Computed values

We ran ωB97M-V//ωB97X-D3(BJ) on gaseous IrI3 (name: iridium triiodide) (remark: not checked against measurements; a ground state's spin is unsure; probably a little low, as the bonds to iodine come out too short) and found that its vertical electron affinity EA_v is 2.89 eV and its negative-ion vertical detachment energy is 3.61 eV. When gaseous SnH2Me (name: dihydrido(methyl)tin) is calculated with ωB97M-V without VV10//ωB97X-D3(BJ), the net dipole moment is 0.80 D. We ran transition-state theory on optB88-vdW//r²SCAN+rVV10 on tricarbonyl(trimethylenemethane)ruthenium adsorbed on a full inhibitor layer of N,N-dimethylaniline (bound by PhNMe2 → C8H10N* + ½ H2; 2.2 per nm²) on TiN(100) (clean surface) (1.78 nm² supercell) (remark: not checked against measurements; its electronic state is in doubt; with estimated vibrations) and found that its activation energy of non-dissociative desorption at 250 °C (Arrhenius) is 0.58 eV, its 150 °C rate constant for desorption as the intact molecule, as log10(k/s⁻¹) is 10.7, its 250 °C rate constant for desorption as the intact molecule, as log10(k/s⁻¹) is 12.0 and its 350 °C rate constant for desorption as the intact molecule, as log10(k/s⁻¹) is 12.9. When the reaction O(surface) + Cl2(g) → 2 Cl(surface) + 1/2 O2(g) on initially bare RuO2(110), after replacing 0.9 O per nm² by 2 Cl each (1.18 nm² cell) is calculated with r²SCAN+rVV10 (remark: not checked against measurements), the coverage-averaged reaction energy, 0 → this coverage is -1.84 eV. We ran RPBE on a substitutional P impurity at the Si site (PSi) in CoSi in P2₁3 (remark: not checked against measurements) and found that its ΔE_f relative to the most stable P site (Co-rich limit set by E_f = 0 for a native defect) is 0.00 eV, its ΔE_f relative to the most stable P site (Si-rich limit set by E_f = 0 for a native defect) is 0.00 eV and its formation energy relative to the most stable P site, at the midpoint of the chemical potential range is 0.00 eV. When the reaction Si2H6(g) → Si2H5* + H* (dissociative adsorption) at the two atoms of one dimer (bare Si and bare Si) on clean Si(001)-2×1 with a single Sb atom immediately beneath the site (2.36 nm² surface cell) is calculated with RPBE//r²SCAN+rVV10 (remark: not checked against measurements), the ΔE_rxn from the separated reactants to the product is -1.44 eV and the reaction energy relative to the separated reactants, product at the best site found is -1.64 eV. When the gas-phase reaction Ga(OMe)3 + NH3 → Ga(NH2)(OMe)2 + MeOH is calculated with PBE0-D3(BJ), the magnitude of the imaginary vibrational frequency at the first-order saddle point is 1116 1/cm, the N···H separation in the TS structure for the bond undergoing scission is 1.332 Å, the Ga···O separation in the TS structure for the bond undergoing scission is 1.987 Å, the d(O-H) of the forming bond in the transition state is 1.192 Å and the d(Ga-N) of the forming bond in the transition state is 1.951 Å. When an N atom (in C12H33HfN4; bonded to H, 2 C and Hf) of reacted Hf(NEtMe)4 (turned into C12H33HfN4 (with H from the slab, on O)) on OH/H-terminated Si(100)-(2×1) (one of each per dimer, all OH on the same side of the dimer row) (surface coverage 0.42 nm⁻²) is calculated with r²SCAN ΔSCF on r²SCAN+rVV10 geometries (remark: its lab check passed, but had no case like this; other products may be lower), the N 1s core-electron binding energy (CEBE) from the adsorbate-free substrate's vacuum level on a scale anchored to one measured line is 404.40 eV. We ran LAK on r²SCAN geometries on an O atom (bonded to 1 In and 3 Zn; 3.31 Å from the defect) at an O vacancy (charge 0; the missing O was bonded to 3 In; nearest metals In at 1.7 Å, In at 1.9 Å, In at 2.0 Å, Zn at 3.1 Å and Zn at 3.4 Å) in low-density a-InGaZnO₄ (ρ = 4.75 g/cm³) (remark: such values missed their lab check; a learned potential made the glass) and found that its nuclear quadrupole coupling constant C_Q of ¹⁷O is 2.56 MHz. When the initial uptake of bis(ethylcyclopentadienyl)ruthenium after the inhibitor acetic acid (100 Pa; a layer with a one-molecule gap in each cell wherever it stays) on clean Ru(0001) surface versus an a-HfO₂ surface with 6.7 OH groups per nm² (10 Pa precursor partial pressure) is calculated with transition-state theory on r²SCAN+rVV10 (no better than guessing on published processes) (remark: this method missed its lab check on sticking probabilities; first steps on ideal surfaces, not a film's selectivity; one patch of a glass that a learned potential made; this approach missed its lab check on selectivity; uptake on HfO2 is rough; uptake on Ru(0001) is rough), the log10 of the relative uptake rate on Ru(0001) versus HfO₂ at 150 °C is 21.6, the log10 of the relative uptake rate on Ru(0001) versus HfO₂ at 250 °C is 17.0 and the log10 of the relative uptake rate on Ru(0001) versus HfO₂ at 350 °C is 14.2. We ran ωB97M-V/SMD//B3LYP-D4 on the aqueous cleavage of the Si-O bond of Si((CH2)3NH2)(OH)2-OSiH3 (a cluster model of a low-k film or a silane's monolayer) by HF2⁻ (3 added explicit waters, c(etchant) = 1 mol/L, along the associative path) (remark: this method missed its lab check; the change with temperature is unreliable) and found that its maximum Gibbs energy rise from the reactants or any minimum to a later transition state at 80 °C is 54.7 kJ/mol and its log10 of the reaction rate per bond in 1/s from the Eyring equation at 80 °C with 1 M etchant is 4.8. When an O atom (bonded to 2 In and 2 Zn; 2.52 Å from the defect) at an O vacancy (charge +2; the missing O was bonded to 3 In and 1 Zn; nearest metals In at 2.4 Å, In at 2.5 Å, In at 2.6 Å, Zn at 2.8 Å and In at 3.5 Å) in In-Ga-Zn oxide (amorphous, 3:1:2 metal atomic ratio) is calculated with HSE06 on r²SCAN geometries (remark: such values missed their lab check; a learned potential made the glass), the nuclear quadrupole coupling constant C_Q of ¹⁷O is -2.57 MHz.